DFT results

yttrium cobalt silicide YCoSi<sub>2</sub> [Cmcm, #63] | PBEsol (remark: not checked against measurements) | Fermi surface area (both spin channels included) 24.7 Å⁻² | v<sub>F</sub> (Fermi-surface average) 5.44 ×10⁵ m/s | Fermi-level DOS per atom 0.466 states/(eV atom)